Compound & Symmetry & Case & Method & Remark & Result \\
\hline
alpha-quartz SiO$_{2}$ & - & interstitial Na atom & DD-RSH-CAM & a lower state may be missing; this method missed its lab check on levels & emission FWHM at 300 K for hole capture in charge state 0 1.20 eV \\
RuCl2(CO) adsorbed on Al-terminated RuAl(100) & - & - & rev-vdW-DF2 & this method missed its lab check & formation energy (reference states: Ru(s), CH$_{4}$(g), H$_{2}$O(g), HCl(g), H$_{2}$(g)) -1.56 eV \\
amorphous mixed oxide of indium, gallium and zinc in the atomic proportions 1:3:6 & - & O atom (bonded to 1 Ga and 3 Zn; 3.06 Å from the defect) at interstitial H (charge -1; as H on metal; nearest metals Zn at 1.6 Å, Zn at 1.6 Å, In at 2.7 Å, Zn at 3.1 Å and Zn at 3.2 Å) & r2SCAN & such values missed their lab check; a learned potential made the glass; usually not the lowest form at this charge; includes a lasting rearrangement of the glass & ¹⁷O quadrupole coupling C_Q (eQV_zz/h) 2.08 MHz; η$_{Q}$ 0.55 \\
antiperovskite InLa$_{3}$N & Pm$\bar{3}$m & geometry optimized at the r²SCAN level & r²SCAN+SOC & without dispersion, so weakly bound layers or chains may lie too far apart & ρ₀λ product (constant mean free path approximation) 24.9 ×10⁻¹⁶ Ω m² \\